Computed values

gaseous IrCp(NMe3) (name: (cyclopentadienyl)(trimethylamine)iridium) was studied in ωB97M-V//ωB97X-D3(BJ), where its Ir 5d AO contribution to the ionized MO (vertical ionization) equals 38 %, its C 2p AO contribution to the ionized MO (vertical ionization) equals 29 %, its Ir 6s AO contribution to the ionized MO (vertical ionization) equals 25 %, its hole-orbital weight outside the occupied free-atom shells (vertical ionization) equals 6 % and its root-mean-square radius of the orbital emptied on vertical ionisation equals 1.9 Å.

Within ωB97M-V//ωB97X-D3(BJ), gaseous IrCl3(NH2) (name: amidotrichloroiridium) is found to have an Ir 5d AO contribution to the ionized MO (vertical ionization) of 51 %, a Cl 3p AO contribution to the ionized MO (vertical ionization) of 46 % and a root-mean-square radius of the orbital emptied on vertical ionisation of 1.9 Å.

Within ωB97M-V//ωB97X-D3(BJ), gaseous Ir(O2CH)2 (name: bis(formato)iridium) is found to have an Ir 5d AO contribution to the ionized MO (vertical ionization) of 72 %, an Ir 6s AO contribution to the ionized MO (vertical ionization) of 22 % and a root-mean-square radius of the orbital emptied on vertical ionisation of 1.3 Å.

gaseous Ir(CO)(N2) (name: carbonyl(dinitrogen)iridium) was studied in ωB97M-V//ωB97X-D3(BJ), where its Ir 5d AO contribution to the ionized MO (vertical ionization) equals 48 %, its Ir 6s AO contribution to the ionized MO (vertical ionization) equals 48 % and its root-mean-square radius of the orbital emptied on vertical ionisation equals 1.5 Å.

Within ωB97M-V//ωB97X-D3(BJ), gaseous IrI3 (name: iridium triiodide) (remark: a ground state's spin is unsure) is found to have an Ir 5d AO contribution to the ionized MO (vertical ionization) of 52 %, an I 5p AO contribution to the ionized MO (vertical ionization) of 48 % and a root-mean-square radius of the orbital emptied on vertical ionisation of 2.1 Å.

gaseous Ir(hfac)(CO) (name: carbonyl(hexafluoroacetylacetonato)iridium) was studied in ωB97M-V//ωB97X-D3(BJ), where its Ir 5d AO contribution to the ionized MO (vertical ionization) equals 78 %, its Ir 6s AO contribution to the ionized MO (vertical ionization) equals 19 % and its root-mean-square radius of the orbital emptied on vertical ionisation equals 1.2 Å.

gaseous IrMe2 (name: dimethyliridium) was studied in ωB97M-V//ωB97X-D3(BJ), where its Ir 5d AO contribution to the ionized MO (vertical ionization) equals 97 % and its root-mean-square radius of the orbital emptied on vertical ionisation equals 1.1 Å.

gaseous IrF(CO) (name: carbonylfluoroiridium) was studied in ωB97M-V//ωB97X-D3(BJ), where its Ir 5d AO contribution to the ionized MO (vertical ionization) equals 61 %, its F 2p AO contribution to the ionized MO (vertical ionization) equals 22 %, its O 2p AO contribution to the ionized MO (vertical ionization) equals 10 %, its C 2p AO contribution to the ionized MO (vertical ionization) equals 5 % and its root-mean-square radius of the orbital emptied on vertical ionisation equals 1.6 Å.

gaseous IrOCl2 (name: dichlorooxoiridium) was studied in ωB97M-V//ωB97X-D3(BJ), where its Ir 5d AO contribution to the ionized MO (vertical ionization) equals 54 %, its O 2p AO contribution to the ionized MO (vertical ionization) equals 35 %, its Cl 3p AO contribution to the ionized MO (vertical ionization) equals 10 % and its root-mean-square radius of the orbital emptied on vertical ionisation equals 1.5 Å.

gaseous IrHCl (name: chlorohydridoiridium) was studied in ωB97M-V//ωB97X-D3(BJ), where its Ir 5d AO contribution to the ionized MO (vertical ionization) equals 78 %, its Cl 3p AO contribution to the ionized MO (vertical ionization) equals 21 % and its root-mean-square radius of the orbital emptied on vertical ionisation equals 1.4 Å.